Crystal, Space group, Functional, ΔH_f [eV per atom]
trifluorosilane (SiHF3), R3m, r2SCAN+D4, -2.55
P4O6F6, R3, r2SCAN+D4, -2.36
TlMnF4, C2/c, r2SCAN+rVV10, -2.63
ordered Mg0.75Cd0.25Se, Amm2, r2SCAN+rVV10, -1.23
Ni2Ta4O11, P1, PBE, -2.28
Cu2Al4Te7, C2, r2SCAN+rVV10, -0.45
NaMgNiH6, F-43m, r²SCAN, -0.16
Co6NiPt, P-6m2, r²SCAN, -0.05
PdPt2I6, P2_1/c, r2SCAN+rVV10, -0.18
WMoCr2Rh6, P21/m, r²SCAN, -0.18
AsTe, C2/m, vdW-DF-cx, 0.07
InTaN2, I-42d, r²SCAN, -0.56
KMnIn2Cl5, P4/mmm, r2SCAN+rVV10, -1.47
iron(III) tantalate (FeTaO4), I4_1md, r2SCAN+U, -2.57
GdBiI6, R-3, r2SCAN+rVV10, -0.99
LuZrF6, Fm-3m, r²SCAN, -3.93
Ta5Ge4, I4/m, r²SCAN, -0.11
Ni3B4As4, P-43m, PBE, 0.45
SrZnSn, P6_3/mmc, r²SCAN, -0.60
LiCoBe4, F-43m, r²SCAN, 0.00
Pt3Bi4Te2, P31m, rev-vdW-DF2, -0.27
Cu2Ni3SnS6, P1, r²SCAN, -0.42
Y2FeC4, Ibam, r²SCAN, -0.35
NiMn2Se4, C2/m, r2SCAN+rVV10, -0.66
LaYPdTe2S, Cmcm, r²SCAN, -1.70
Na4SnO3, Cc, PBE, -1.39
Na5BiUO8, Pmmm, r²SCAN, -2.08
LiZnInP2, P-4m2, r²SCAN, -0.50
TiVO4, Pc, r2SCAN+U, -2.76
europium(II) metaborate (EuB2O4), Fdd2, r²SCAN, -2.85
VCoAs2, P-3m1, r²SCAN, -0.43
TlBiCd3Te5, R3m, r2SCAN+rVV10, -0.41